Computed values

formula & symmetry & case & method & remark & result \\
\hline
Ga3SiCN3 & Pm & - & GGA-PBEsol & - & E$_{form}$ -0.57 eV per atom \\
Pb$_{3}$Li$_{8}$(110) & C2/m & 12.1 Å film & optB86b-vdW & - & electron work function 3.46 eV \\
AcOH(110) & F$\bar{4}$3m & 10.3 Å film & HSE & - & conduction band minimum below the vacuum level 0.81 eV \\
Sc$_{4}$K$_{3}$CsTe$_{8}$ & Imm2 & - & r²SCAN & doubtful & electron effective mass 0.69 mₑ \\
1T-TiS2 & P-3m1 & - & rev-vdW-DF2 & - & DOS near E$_{F}$ (about ±0.4 eV) 0.251 states/eV per atom \\
beta-CoSO$_{4}$ & - & neutral cobalt on the sulfur site, 48-atom cell & r2SCAN+rVV10 & not the ground state & total magnetic moment per cell 27 μB; maximum site-projected spin moment 2.763 μB \\
VHf$_{3}$S$_{4}$Se$_{4}$ & Pm & - & HSE06+D3(BJ) & - & maximum site-projected spin moment 1.192 μB \\
MoTa$_{4}$SSe$_{9}$ & Cm & selenium-site arsenic (site 9 of 9), 1 in 27 & r2SCAN+D3(BJ) & - & DOS near E$_{F}$ (about ±0.4 eV) 0.595 states/eV per atom \\
K$_{2}$SbBr$_{5}$(001) & C2 & 15.7 Å film & r²SCAN & - & valence band maximum below the vacuum level 5.92 eV \\
NiTaP & Pnma & - & LDA & - & DOS near E$_{F}$ (about ±0.4 eV) 0.347 states/eV per atom \\
LaNiBi & F-43m & - & HSE & - & electron effective mass 0.43 mₑ \\
Ni$_{5}$Co$_{2}$Fe$_{5}$ & C2/m & - & PBEsol+DMFT & - & largest local d moment surviving at long times in the paramagnet 2.053 μB; largest instantaneous d-shell moment m$_{inst}$ 2.487 μB \\